crystal	space group	functional	remark	result	experimental value
titanium trisulfide	P21/m	HSE06	the highest polar mode's	TO phonon at Γ 587 cm⁻¹	-
Cu3N	Pm-3m	r2SCAN+D3	the highest polar mode's	TO phonon at Γ 687 cm⁻¹	-
cubic diamond (carbon)	-	BEEF-vdW	-	TO phonon at Γ 1299 cm⁻¹; LO phonon at Γ 1299 cm⁻¹	zone-centre TO phonon = 1332 cm⁻¹ (diamond, first-order Raman shift), zone-centre LO phonon = 39.96 THz (diamond)
lithium trivanadate	P21/m	r2SCAN+D4	the highest polar mode's	TO phonon at Γ 1053 cm⁻¹	-
alpha-Sn	Fd-3m	revPBE	-	TO phonon at Γ 168 cm⁻¹; LO phonon at Γ 168 cm⁻¹	zone-centre TO phonon = 5.897 THz (α (diamond)), zone-centre LO phonon = 6 THz (α, 90 K, inelastic neutron scattering)
rock-salt lead selenide	-	vdW-DF2	negative for an imaginary frequency, so the structure is unstable in this method	TO phonon at Γ -23.3 cm⁻¹	zone-centre TO phonon = 44 cm⁻¹ (NaCl type, 77 K)
zircon-type neodymium vanadate	-	revPBE	the highest polar mode's	TO phonon at Γ 765 cm⁻¹	-
trigonal lithium hexafluorozirconate	-	HSEsol	the highest polar mode's	TO phonon at Γ 503 cm⁻¹	-